First-principles data

CsRh2P2 (I4/mmm), wavelength: 633, thickness: 10; r²SCAN+rVV10; lowest principal plasma energy 1.24 eV; R(633 nm) 30 %; plasmonic quality factor −ε$_1$/ε$_2$ at 633 nm 0.00; CIE 1976 lightness (L*) 65; a* -2; CIELAB yellow-blue coordinate b* -9
TaTe$_4$ (P4/mcc); r²SCAN; lowest principal plasma energy 2.01 eV; solar absorptance of a flat surface 57 %; visible light transmittance of a film 200 nm thick 0.0 %
YPd$_2$Al (Fm$\bar{3}$m), wavelength: 633, thickness: 10; GGA-PBEsol; lowest principal plasma energy 5.69 eV; R(633 nm) 64 %; plasmonic quality factor −ε$_1$/ε$_2$ at 633 nm 1.20; CIE 1976 lightness (L*) 70; a* 18; CIELAB yellow-blue coordinate b* 25
A15 Nb$_3$Pt, wavelength: 633, thickness: 10; r²SCAN; lowest principal plasma energy 2.81 eV; R(633 nm) 64 %; plasmonic quality factor −ε$_1$/ε$_2$ at 633 nm 0.13; CIE 1976 lightness (L*) 85; a* -3; CIELAB yellow-blue coordinate b* -1